Simulation summary

crystal, space group, theory, result
Cs2(SeH)I, P21/m, r2SCAN+rVV10, per-atom electron population of the occupied Cs(5p) states 6.0; VBM-referenced center of mass of the occupied Cs 5p partial DOS -7.89 eV; per-atom electron population of the occupied H(1s) states 1.0; VBM-referenced center of mass of the occupied H 1s partial DOS -6.57 eV; per-atom electron population of the occupied Se(4p) states 4.9; VBM-referenced center of mass of the occupied Se 4p partial DOS -0.98 eV
CsAgTcF6, P-31c, r2SCAN, per-atom electron population of the occupied F(2p) states 5.6; VBM-referenced center of mass of the occupied F 2p partial DOS -4.13 eV
Ni3Rh3Pt, R-3, r2SCAN, per-atom electron population of the occupied Ni(3d) states 8.7; occupied Ni 3d band center relative to the Fermi level -2.21 eV; per-atom electron population of the occupied Rh(4d) states 8.2; occupied Rh 4d band center relative to the Fermi level -2.99 eV; per-atom electron population of the occupied Pt(5d) states 8.9; occupied Pt 5d band center relative to the Fermi level -3.93 eV
Y₂ZrPd₉, "P4/mmm, No. 123", r2SCAN, per-atom electron population of the occupied Y(4d) states 2.0; occupied Y 4d band center relative to the Fermi level -2.82 eV; per-atom electron population of the occupied Zr(4d) states 2.7; occupied Zr 4d band center relative to the Fermi level -3.12 eV; per-atom electron population of the occupied Pd(4d) states 9.3; occupied Pd 4d band center relative to the Fermi level -2.81 eV
Y2ZrPd3Al3, Amm2, r2SCAN, per-atom electron population of the occupied Al(3p) states 2.3; occupied Al 3p band center relative to the Fermi level -2.54 eV
Sc₃Pt₂Ga, "P4/mmm, No. 123", r2SCAN, per-atom electron population of the occupied Sc(3d) states 1.8; occupied Sc 3d band center relative to the Fermi level -2.75 eV; per-atom electron population of the occupied Pt(5d) states 9.0; occupied Pt 5d band center relative to the Fermi level -3.88 eV; per-atom electron population of the occupied Ga(4s) states 1.3; occupied Ga 4s band center relative to the Fermi level -6.81 eV
Ti₃TaPd, "C2/m, No. 12", r2SCAN, per-atom electron population of the occupied Ti(3d) states 2.9; occupied Ti 3d band center relative to the Fermi level -1.27 eV; per-atom electron population of the occupied Ta(5d) states 4.1; occupied Ta 5d band center relative to the Fermi level -1.88 eV; per-atom electron population of the occupied Pd(4d) states 9.2; occupied Pd 4d band center relative to the Fermi level -4.11 eV
Ni₄CuAl₂, "P2₁/m, No. 11", r2SCAN, per-atom electron population of the occupied Ni(3d) states 8.9; occupied Ni 3d band center relative to the Fermi level -1.85 eV; per-atom electron population of the occupied Cu(3d) states 9.7; occupied Cu 3d band center relative to the Fermi level -3.44 eV; per-atom electron population of the occupied Al(3p) states 2.5; occupied Al 3p band center relative to the Fermi level -4.16 eV